First-principles data

r2SCAN+rVV10 with HSE06 band edges predicts that Au(001) on Nb2O5(111) (B-type pentoxide structure) has an electron barrier of 0.807 eV.

r2SCAN+rVV10 with HSE06 band edges gives BaF<sub>2</sub>(111) [Fm-3m]/PdP<sub>2</sub>O<sub>6</sub>(210) [Pmna] a valence offset (film less substrate) of -1.90 eV and a conduction offset (film less substrate) of 2.99 eV.

r2SCAN+rVV10 gives InGaSb<sub>2</sub>(112) [P-4m2] [zincblende (110)] with a W(110) [Pm-3n] overlayer (remark: this method failed a lab check: work of separation) a work of separation of 2.59 J/m².

r2SCAN+rVV10 with HSE06 band edges predicts that HfSe<sub>2</sub>(0001) [P-3m1]/ZrO<sub>2</sub>(111) [Fm-3m], fit 2 has a valence offset (film less substrate) of 2.31 eV and a conduction offset (film less substrate) of -1.69 eV.

DFT (r2SCAN) predicts that V<sub>12</sub>CoAl<sub>3</sub> (Pmmm, #47) (remark: the magnetic order is undecided) has a net magnetic moment of 0.00 μB per atom.

r2SCAN+rVV10 with HSE06 band edges gives Ba<sub>2</sub>NF(10-14) [R-3m]/WSe<sub>2</sub>(0001) [P6<sub>3</sub>/mmc] a valence offset (film less substrate) of 0.569 eV and a conduction offset (film less substrate) of 0.992 eV.

r2SCAN+rVV10 predicts that Zn(0001)/corundum-structured Al<sub>2</sub>O<sub>3</sub>(0001) has a spacing of 2.28 Å.

r2SCAN+rVV10 with HSE06 band edges gives Lu<sub>2</sub>Si<sub>2</sub>O<sub>7</sub>(010) [C2/m]/SnO<sub>2</sub>(110) [P4<sub>2</sub>/mnm] a valence offset (film less substrate) of 0.398 eV and a conduction offset (film less substrate) of 4.27 eV.